Crystal; Symmetry; Theory; Calculated min. direct gap (G0W0, incl. SOC) [eV]; Calculated G₀W₀+SOC gap difference Eg(direct) − Eg(fundamental) [eV]
BiBO3; P21/c; G₀W₀@r2SCAN (with r2SCAN's spin-orbit coupling added); 4.73; 0.11
Bi2BaO6; P-31m; G₀W₀@r2SCAN (with r2SCAN's spin-orbit coupling added); 3.29; 0.05
Cd3Te2S; P3m1; G₀W₀@r2SCAN (with r2SCAN's spin-orbit coupling added); 0.96; 0.00
Zn2Ge2AsP3; C2; G₀W₀@r2SCAN (with r2SCAN's spin-orbit coupling added); 1.95; 0.09
Zn5Se4S; I-4; G₀W₀@r2SCAN (with r2SCAN's spin-orbit coupling added); 2.80; 0.00
ScMg2SbO6; R3; G₀W₀@r2SCAN (with r2SCAN's spin-orbit coupling added); 6.60; 0.08
Al2Te3; Cc; G₀W₀@r2SCAN (with r2SCAN's spin-orbit coupling added); 2.65; 0.13
Ga2CaGeN4; I-42m; G₀W₀@r2SCAN (with r2SCAN's spin-orbit coupling added); 3.10; 0.10
TlSeS; C2; G₀W₀@r2SCAN (with r2SCAN's spin-orbit coupling added); 1.81; 0.31
anorpiment (diarsenic trisulfide); P-1; G₀W₀@r2SCAN (with r2SCAN's spin-orbit coupling added); 3.22; 0.24
AlLiRb2F6; Fm-3m; G₀W₀@r2SCAN (with r2SCAN's spin-orbit coupling added); 12.61; 0.00
Zn2Ge2Sb3P; C2; G₀W₀@r2SCAN (with r2SCAN's spin-orbit coupling added); 0.63; 0.00
SnGa2GeSe6; Fdd2; G₀W₀@r2SCAN (with r2SCAN's spin-orbit coupling added); 1.64; 0.00
SnAl2MgN4; I-42m; G₀W₀@r2SCAN (with r2SCAN's spin-orbit coupling added); 3.83; 0.00
Bi2Cs2O5; P1; G₀W₀@r2SCAN (with r2SCAN's spin-orbit coupling added); 3.96; 0.17
AgCdGaTe3; Cm; G₀W₀@r2SCAN (with r2SCAN's spin-orbit coupling added); 0.72; 0.00
chalcopyrite SnBeP2; -; G₀W₀@r2SCAN (with r2SCAN's spin-orbit coupling added); 1.88; 0.09
ZnCd4Te5; I-4; G₀W₀@r2SCAN (with r2SCAN's spin-orbit coupling added); 1.63; 0.00
Al2GaN3; Cmc2_1; G₀W₀@r2SCAN (with r2SCAN's spin-orbit coupling added); 5.36; 0.00
olivine-type SnCa2S4; -; G₀W₀@r2SCAN (with r2SCAN's spin-orbit coupling added); 4.16; 0.00